Calculated properties

Q: What does DFT (PBEsol) give for SrHfNb2O8 (P-3m1)?
A: The enthalpy of formation is -2.94 eV/atom.

Task: estimate the DFT (r2SCAN) result for ZrTaAl (Imma, no. 74).
Answer: enthalpy of formation -0.30 eV/atom

Q: What does PET-MAD-S 1.6 (machine-learned potential) give for LiSr<sub>2</sub>CuSb<sub>2</sub> (P-6m2, no. 187)?
A: The enthalpy of formation is -0.97 eV/atom.

Q: What does TM give for W<sub>3</sub>Co (Pm-3n, no. 223) (remark: doubtful: it includes the strain energy of another functional's geometry)?
A: The enthalpy of formation is 0.17 eV/atom.

Task: estimate the hybrid DFT (HSE06) result for PdTeSe (P2<sub>1</sub>/m, no. 11) (remark: doubtful: it includes the strain energy of another functional's geometry).
Answer: enthalpy of formation -0.34 eV/atom

Task: estimate the PET-MAD-S 1.6 (machine-learned potential) result for SnGe<sub>2</sub> (P-3m1, no. 164).
Answer: enthalpy of formation 0.04 eV/atom

Task: estimate the MACE-MPA-0 (machine-learned potential) result for HfNbV4 (F-43m).
Answer: enthalpy of formation -0.02 eV/atom

Q: What does vdW-DF3-opt1 give for K<sub>2</sub>Zn<sub>2</sub>PAs (P-6m2, no. 187)?
A: The enthalpy of formation is -0.49 eV/atom.